Simulation summary

r2SCAN+rVV10 gives bis(ethylcyclopentadienyl)ruthenium adsorbed on a full inhibitor layer of trichloro(propyl)silane (bound by Si(nPr)Cl3 → SiC3H7Cl2* + Cl*; 1.7 per nm²), less one molecule per cell, on bare TiN(100) surface (1.78 nm² cell) a shortest distance from the molecule's C to the surface's Ti of 2.70 Å, a height of the precursor's Ru above the undisturbed layer's top heavy atom of -1.1 Å and a net Bader charge of the adsorbed molecule of 0.02 e.